DFT results

r²SCAN+U gives CoO2 in Pnnm a density of 6.03 g/cm³, an energy above competing phases of 128 meV/atom and a states at Fermi level of 0.02 per eV per atom.
r²SCAN+D4 predicts that (PH3S)(PH3Se) in P-1 has a density of 1.94 g/cm³.
r²SCAN predicts that K2NiF6 in Fm-3m has a density of 3.21 g/cm³ and a cohesive energy of 3.79 eV/atom.
r²SCAN+U gives Ni3(OH)2F4 in Pmn2_1 a density of 4.65 g/cm³ and an energy above competing phases of -2 meV/atom.
r²SCAN predicts that Ir4GeSi3 in Pm has a density of 13.22 g/cm³, an energy above competing phases of 18 meV/atom, a cohesive energy of 6.42 eV/atom and a states at Fermi level of 0.46 per eV per atom.
r²SCAN+U+rVV10 gives Tl2CoI4 in P21 a density of 5.97 g/cm³ and an energy above competing phases of -4 meV/atom.
r²SCAN gives V2O2N in C2/c a density of 5.01 g/cm³, an energy above competing phases of 72 meV/atom, a cohesive energy of 6.04 eV/atom and a states at Fermi level of 0.36 per eV per atom.
r²SCAN predicts that CaPtIn2 in Cmcm has a density of 8.51 g/cm³, a cohesive energy of 3.97 eV/atom and a states at Fermi level of 0.40 per eV per atom.